First-principles data

an O vacancy near the interface of orthorhombic HfO2(100) on amorphous SiO2, 4.5 Å into the orthorhombic HfO2 from interface 1, at a site bonded to 3 Hf by TASK (remark: one site in one model; a metastable level in HSE06; the same calculation in HSE06 missed its lab check) => transition level above valence band of orthorhombic HfO2 (0/-1) 5.13 eV, transition level above valence band of orthorhombic HfO2 (-1/-2) 4.86 eV